With r²SCAN, we obtain for the point defect Al$_{\mathrm{Zn}}$ in ordered Mg$_{0.5}$Zn$_{0.5}$O in Pmc2$_1$, No. 26 (an ordered alloy) a distance between Al and its nearest neighbor O in the +1 charge state of 1.79 angstrom and a displacement of Al from the lattice site in charge state +1 of 0.01 angstrom.